First-principles data

| Crystal | Space group | Case | Functional | Calculated bandgap [eV] |
|---|---|---|---|---|
| Pb3CdTe4 | R-3m, no. 166 | biaxial ε∥ = +2.4%, (0001) plane | optPBE-vdW | 0.56 |